First-principles data

a (1 0 0)-oriented La3PtTe2 surface (space group I4/mmm) (8.9 Å film) was studied in HSE, where its WF equals 3.02 eV. Within PET-OMAD-S+D3(BJ) (machine-learned potential), LiLuSTe (space group P3m1) is found to have a B0 of 46 GPa. Within GGA-PBEsol, neutral Sn on the In site in In3Sn (space group Pm-3m) (32-atom cell) (remark: doubtful) is found to have a N(E) within ~0.4 eV of EF of 0.510 states/eV per atom. Within WC, Mg5Zr4 (space group I4/mmm) is found to have a calculated band gap of 0.00 eV. Within r2SCAN+SOC, a (1 1 0)-oriented surface of CeSi2 (cerium disilicide) (space group I41/amd) (8.6 Å film) (remark: doubtful: it includes the strain energy of another functional's geometry) is found to have a specific surface energy of 1.00 J m⁻². The (0001) surface of PtNi2Sn4 (space group R-3m) (8.9 Å film) was studied in HISS, where its calculated band gap equals 0.00 eV. ScAlGe (space group C2/m) was studied in r²SCAN, where its mean atomic volume equals 18.0 A^3/atom. Mn8GaGe3 (space group Amm2) was studied in r²SCAN (remark: doubtful: the average over energy may be far from the value at the Fermi level itself, and can even change the other way), where its N(E) within ~0.4 eV of EF equals 0.669 states/eV per atom. Within r2SCAN+SOC, In substituting for Mg (site 2 of 2) in SrMg2Pt (space group R3m) (6.25% In) is found to have a N(E) within ~0.4 eV of EF of 0.522 states/eV per atom. Neutral interstitial Si in SnSi13 (space group I-4m2) (28-atom cell) was studied in HSE, where its calculated energy separation between the highest filled and lowest empty states equals 0.000 eV. Neutral S on the Pd site in PdSnS (space group Pca21) (24-atom cell, from the pure elements) was studied in PET-OMat-S (machine-learned potential), where its E_f equals 1.23 eV. Within r²SCAN, Sn substituting for Ta (next to 5 Pd and 9 Ta) in Ta5Pd2 (space group I4/mmm) (1 in 25) is found to have a lattice parameter along the a axis of 3.302 Å, a length of lattice vector c of 22.02 Å, a ⟨dNN⟩ (dopant site, 14-fold coordination) of 3.028 Å and a per-atom volume change ΔV/V0 of 0.366 %.